Simulation summary

At the HISS level, AgAuCuSbTe4 (P222, #16) shows a density of states within about 0.2 eV of the Fermi energy of 0.517 states/eV per atom.